Simulation summary

crystal & case & functional & result \\
\hline
first transition state for cleavage of the Si–O bond in the SiO2 cluster model Si(OSiH3)2(OH)-OSiH3 by H2PO4⁻ in aqueous solution & 3 further explicit waters, etchant at 1 mol/L, associative path; at this point: Si-O forms & ωB97M-V/SMD//B3LYP-D4 & Si-O Wiberg bond order (bond to the leaving group) 0.69; intrinsic atomic orbital charge on the central Si 1.87 e; intrinsic atomic orbital charge on the leaving O -1.01 e; Si-O Wiberg bond order (forming bond) 0.26 \\
second intermediate in the aqueous cleavage of the Si-O bond of Si(OH)2-O in the ring Si(OH)2O(Si(OH)2O) (a cluster model of strained SiO2) by HF with H3O⁺ & 3 further explicit waters, etchant at 1 mol/L, its parts already together, associative path; at this point: adduct & ωB97M-V/SMD//B3LYP-D4 & Si-O Wiberg bond order (bond to the leaving group) 0.46; intrinsic atomic orbital charge on the central Si 1.95 e; intrinsic atomic orbital charge on the leaving O -1.01 e; Si-F Wiberg bond order (new bond) 0.55 \\
first intermediate in the aqueous cleavage of the Si-O bond of Si(OSiH3)2F-OSiH3 (a cluster model of SiO2) by water (helped by NH4⁺) & 3 further explicit waters, etchant at 1 mol/L, associative path; at this point: adduct & ωB97M-V/SMD//B3LYP-D4 & Si-O Wiberg bond order (bond to the leaving group) 0.70; intrinsic atomic orbital charge on the central Si 1.91 e; intrinsic atomic orbital charge on the leaving O -1.02 e \\
the transition state in the aqueous cleavage of the Si-O bond of Si(CH3)3-OSiH3 (a cluster model of a low-k organosilicate) by H2PO4⁻ & 3 further explicit waters, etchant at 1 mol/L, direct path with no adduct; at this point: Si-O forms and Si-O breaks & ωB97M-V/SMD//B3LYP-D4 & Si-O Wiberg bond order (bond to the leaving group) 0.15; intrinsic atomic orbital charge on the central Si 1.52 e; intrinsic atomic orbital charge on the leaving O -1.08 e; Si-O Wiberg bond order (forming bond) 0.53 \\
reaction intermediate for Si–O bond cleavage by F⁻ in Si(OH)2F-OSi(OH)3 (SiO2 cluster model) in aqueous solution & 3 further explicit waters, etchant at 1 mol/L, associative path; at this point: adduct & ωB97M-V/SMD//B3LYP-D4 & Si-O Wiberg bond order (bond to the leaving group) 0.67; intrinsic atomic orbital charge on the central Si 1.95 e; intrinsic atomic orbital charge on the leaving O -1.03 e \\
intermediate in the aqueous cleavage of the Si-O bond of Si(OH)2F-OSiH3 (a cluster model of SiO2) by acid hydrolysis with H3O⁺ & 1 further explicit water, etchant at 1 mol/L, associative path; at this point: adduct & ωB97M-V/SMD//B3LYP-D4 & Si-O Wiberg bond order (bond to the leaving group) 0.47; intrinsic atomic orbital charge on the central Si 1.96 e; intrinsic atomic orbital charge on the leaving O -0.85 e \\
second reaction intermediate of Si-O bond breaking in the wet etching of SiO2 by aqueous H2F3⁻ (cluster model SiF3-OSi(OH)3) & 3 further explicit waters, etchant at 1 mol/L, associative path; at this point: adduct & ωB97M-V/SMD//B3LYP-D4 & Si-O Wiberg bond order (bond to the leaving group) 0.54; intrinsic atomic orbital charge on the central Si 1.99 e; intrinsic atomic orbital charge on the leaving O -1.04 e \\
second transition state in the aqueous cleavage of the Si-O bond of Si(OSi(OH)3)2(OH)-OSi(OH)3 (a cluster model of SiO2) by water & 3 further explicit waters, in pure water, associative path; at this point: Si-O breaks and H transfer & ωB97M-V/SMD//B3LYP-D4 & Si-O Wiberg bond order (bond to the leaving group) 0.38; intrinsic atomic orbital charge on the central Si 1.88 e; intrinsic atomic orbital charge on the leaving O -0.92 e \\
first transition state in the aqueous cleavage of the Si-O bond of Si(OSi(OH)3)2(OH)-OSi(OH)3 (a cluster model of SiO2) by OH⁻ & 3 further explicit waters, etchant at 1 mol/L, associative path; at this point: Si-O forms & ωB97M-V/SMD//B3LYP-D4 & Si-O Wiberg bond order (bond to the leaving group) 0.69; intrinsic atomic orbital charge on the central Si 1.91 e; intrinsic atomic orbital charge on the leaving O -1.02 e; Si-O Wiberg bond order (forming bond) 0.22 \\
second intermediate in the aqueous cleavage of the Si-O bond of Si(OSiH3)(OH)2-OSiH3 (a cluster model of SiO2) by HF with HCl & 3 further explicit waters, etchant at 1 mol/L, its parts already together, associative path; at this point: adduct & ωB97M-V/SMD//B3LYP-D4 & Si-O Wiberg bond order (bond to the leaving group) 0.42; intrinsic atomic orbital charge on the central Si 1.94 e; intrinsic atomic orbital charge on the leaving O -0.86 e; Si-F Wiberg bond order (new bond) 0.53 \\
transition state in the aqueous cleavage of the Si-O bond of Si(OSiH3)(CH3)2-OSiH3 (a cluster model of a low-k organosilicate) by H3PO4 & 3 further explicit waters, etchant at 1 mol/L, direct path with no adduct; at this point: Si-O forms, Si-O breaks and 4 H transfers & ωB97M-V/SMD//B3LYP-D4 & Si-O Wiberg bond order (bond to the leaving group) 0.46; intrinsic atomic orbital charge on the central Si 1.65 e; intrinsic atomic orbital charge on the leaving O -0.94 e; Si-O Wiberg bond order (forming bond) 0.33 \\
third intermediate in the aqueous cleavage of the Si-O bond of SiF3-OSi(OH)3 (a cluster model of SiO2) by F⁻ & 3 further explicit waters, etchant at 1 mol/L, associative path; at this point: adduct & ωB97M-V/SMD//B3LYP-D4 & Si-O Wiberg bond order (bond to the leaving group) 0.31; intrinsic atomic orbital charge on the central Si 1.98 e; intrinsic atomic orbital charge on the leaving O -0.85 e \\
first intermediate in the aqueous cleavage of the Si-O bond of Si(OSiH3)F2-OSiH3 (a cluster model of SiO2) by acid hydrolysis with H3O⁺ & 3 further explicit waters, etchant at 1 mol/L, associative path; at this point: adduct & ωB97M-V/SMD//B3LYP-D4 & Si-O Wiberg bond order (bond to the leaving group) 0.72; intrinsic atomic orbital charge on the central Si 1.99 e; intrinsic atomic orbital charge on the leaving O -1.02 e \\
second reaction intermediate (IM2) in the aqueous-phase Si–O scission of the SiO2 model cluster SiF3-OSi(OSiH3)3 by HF & 3 further explicit waters, etchant at 1 mol/L, associative path; at this point: adduct & ωB97M-V/SMD//B3LYP-D4 & Si-O Wiberg bond order (bond to the leaving group) 0.48; intrinsic atomic orbital charge on the central Si 1.99 e; intrinsic atomic orbital charge on the leaving O -0.96 e \\
the second intermediate in the aqueous cleavage of the Si-O bond of SiF3-OGe(OH)3 (a cluster model of SiGe's oxide) by acid hydrolysis with H3O⁺ & 3 further explicit waters, etchant at 1 mol/L, associative path; at this point: adduct & ωB97M-V/SMD//B3LYP-D4 & Si-O Wiberg bond order (bond to the leaving group) 0.68; intrinsic atomic orbital charge on the central Si 2.01 e; intrinsic atomic orbital charge on the leaving O -0.97 e \\
third transition state in the aqueous cleavage of the Si-O bond of Si(OSiH3)F2-OSiH3 (a cluster model of SiO2) by water (helped by NH4⁺) & 3 further explicit waters, etchant at 1 mol/L, associative path; at this point: H transfer & ωB97M-V/SMD//B3LYP-D4 & Si-O Wiberg bond order (bond to the leaving group) 0.68; intrinsic atomic orbital charge on the central Si 1.97 e; intrinsic atomic orbital charge on the leaving O -1.01 e \\
first transition state in the aqueous cleavage of the Si-O bond of Si(OH)3-OSi(OH)3 (a cluster model of SiO2) by acetic acid & 3 further explicit waters, etchant at 1 mol/L, associative path; at this point: Si-O forms & ωB97M-V/SMD//B3LYP-D4 & Si-O Wiberg bond order (bond to the leaving group) 0.66; intrinsic atomic orbital charge on the central Si 1.88 e; intrinsic atomic orbital charge on the leaving O -1.02 e; Si-O Wiberg bond order (forming bond) 0.30 \\
aqueous Si(OH)3-OGe(OH)3 & before any attack on the bond shown by the dash & ωB97M-V/SMD//B3LYP-D4 & Si-O Wiberg bond order (bond to the leaving group) 0.73; intrinsic atomic orbital charge on the central Si 1.96 e; intrinsic atomic orbital charge on the leaving O -0.99 e; HOMO energy -11.468 eV; LUMO energy (may be a diffuse state) 0.370 eV \\
transition state in the aqueous cleavage of the Si-O bond of Si(OSiH3)2(CH3)-OSiH3 (a cluster model of a low-k organosilicate) by acetic acid & 3 further explicit waters, etchant at 1 mol/L, direct path with no adduct; at this point: Si-O forms, Si-O breaks and 4 H transfers & ωB97M-V/SMD//B3LYP-D4 & Si-O Wiberg bond order (bond to the leaving group) 0.52; intrinsic atomic orbital charge on the central Si 1.75 e; intrinsic atomic orbital charge on the leaving O -0.99 e; Si-O Wiberg bond order (forming bond) 0.35 \\
first transition state in the aqueous cleavage of the Si-O bond of Si(OSiH3)F2-OSiH3 (a cluster model of SiO2) by H2O2 (keeping its O-O bond) & 3 further explicit waters, etchant at 1 mol/L, associative path; at this point: Si-O forms and H transfer & ωB97M-V/SMD//B3LYP-D4 & Si-O Wiberg bond order (bond to the leaving group) 0.72; intrinsic atomic orbital charge on the central Si 1.97 e; intrinsic atomic orbital charge on the leaving O -1.01 e; Si-O Wiberg bond order (forming bond) 0.36 \\
sixth transition state in the aqueous cleavage of the Si-O bond of SiF3-OSi(NH2)3 (a cluster model of silicon oxynitride) by HF2⁻ & 3 further explicit waters, etchant at 1 mol/L, associative path; at this point: 4 H transfers & ωB97M-V/SMD//B3LYP-D4 & Si-O Wiberg bond order (bond to the leaving group) 0.51; intrinsic atomic orbital charge on the central Si 1.98 e; intrinsic atomic orbital charge on the leaving O -0.99 e \\
the first transition state in the aqueous cleavage of the Si-O bond of Si(CH3)(OH)2-OSiH3 (a cluster model of a low-k organosilicate) by two HF & 3 further explicit waters, etchant at 1 mol/L, its parts already together, associative path; at this point: Si-F forms & ωB97M-V/SMD//B3LYP-D4 & Si-O Wiberg bond order (bond to the leaving group) 0.61; intrinsic atomic orbital charge on the central Si 1.81 e; intrinsic atomic orbital charge on the leaving O -1.02 e; Si-F Wiberg bond order (forming bond) 0.23 \\
first TS in the aqueous-phase, HF-promoted hydrolysis of the Si-O bond of SiO2 modeled as the cluster Si(OSiH3)F2-OSiH3 & 3 further explicit waters, etchant at 1 mol/L, associative path; at this point: Si-O forms & ωB97M-V/SMD//B3LYP-D4 & Si-O Wiberg bond order (bond to the leaving group) 0.74; intrinsic atomic orbital charge on the central Si 2.01 e; intrinsic atomic orbital charge on the leaving O -1.02 e; Si-O Wiberg bond order (forming bond) 0.20 \\
the second transition state in the aqueous cleavage of the Si-O bond of SiF2-O in the ring SiF2O(SiH2O) (a cluster model of strained SiO2) by F⁻ & 3 further explicit waters, etchant at 1 mol/L, associative path; at this point: Si-O breaks & ωB97M-V/SMD//B3LYP-D4 & Si-O Wiberg bond order (bond to the leaving group) 0.20; intrinsic atomic orbital charge on the central Si 2.06 e; intrinsic atomic orbital charge on the leaving O -1.04 e \\